Simulation summary

With r²SCAN, we obtain for the (010) surface of Na4TlI5 [Immm] (13.2 Å film) an ionization potential of 5.81 eV.

Calculations on a sheet of RhAlCl6 with GAM yield an ionization potential of 6.99 eV.